DFT results

La2RuPd(110) surface [Fm-3m, cubic], 5.0 Å film
functional: r²SCAN+SOC
density of states within about 0.2 eV of the Fermi level: 0.629 states/eV per atom

IrAl3(100) surface [P4_2/mnm, tetragonal], 9.8 Å film
functional: MACE-MPA-0 (machine-learned potential)
surface energy: 1.77 J/m²

Ag6SnSb [P4/mmm], neutral Sb vacancy, 32-atom cell
functional: AM05
density of states within about 0.4 eV of the Fermi level: 0.304 states/eV per atom

Mo2Sb3(100) surface [C2/m, monoclinic], 17.8 Å film
functional: MACE-MPA-0 (machine-learned potential)
surface energy: 0.59 J/m²

PtAg3(11-20) surface [R-3m, rhombohedral], 7.0 Å film
functional: WC
remark: doubtful
density of states within about 0.2 eV of the Fermi level: 0.426 states/eV per atom

In5AlP4As2 [Pm, monoclinic], substitutional Hg on the Al site (HgAl), 1 in 4
functional: PBEsol+D3(BJ)
remark: doubtful: it includes the strain energy of another functional's geometry
substitution energy: 1.50 eV

YPd5Al2 [Fmmm, orthorhombic], substitutional Sn on the Al site (SnAl), 1 in 8
functional: hybrid DFT (HSE06)
density of states within about 0.4 eV of the Fermi level: 0.200 states/eV per atom

Zr6MoAg [C2/m, monoclinic], substitutional Re on the Mo site (ReMo), 1 in 4
functional: hybrid DFT (HSE06)
substitution energy: -0.79 eV

BaSrCa2Cu2N2 [Amm2, orthorhombic]
functional: DFT (r2SCAN)
shear modulus (Hill average): 26.91 GPa
Young's modulus (Hill average): 67.43 GPa
energy of mixing from SrCaCuN and BaCaCuN in the Cmcm structure: 3.060 meV/atom
Poisson's ratio (Hill average): 0.253
longitudinal speed of sound in a polycrystal: 4.375 km/s
transverse speed of sound in a polycrystal: 2.516 km/s

Ga2Al2N3As [Cm, monoclinic], neutral As-on-Ga antisite defect (AsGa) (site 3 of 4), 32-atom cell, from the pure elements
functional: DFT-PBEsol
remark: doubtful: it relaxed to a cell whose proportions differ from the given one's by over 8%
defect formation energy: 1.98 eV

Al2SSe2(010) surface [Imm2, orthorhombic], 11.3 Å film
functional: HISS
remark: doubtful: it includes the strain energy of another functional's geometry
surface energy: 0.60 J/m²

TiTa2Nb2(110) surface [C2/m, monoclinic], 8.7 Å film
functional: DFT-PBEsol
surface energy: 2.61 J/m²

Ti2InN MAX phase, substitutional Mg on the Ti site (MgTi), 1 in 16
functional: r²SCAN+rVV10
substitution energy: 1.48 eV

cadmium telluride(110) surface [Pnma, orthorhombic], 7.9 Å film
functional: hybrid DFT (HSE06)
calculated band gap: 2.16 eV
experiment: bulk CdTe (phase not stated): band gap 1.5 eV (unstressed)

Hf3Se2Te4 [P3m1, trigonal]
functional: r²SCAN+D3(BJ)
remark: doubtful
density of states within about 0.4 eV of the Fermi level: 0.149 states/eV per atom

Rb2MgHF3(100) surface [Immm, orthorhombic], 6.1 Å film
functional: DFT (r2SCAN)
electron affinity: 0.46 eV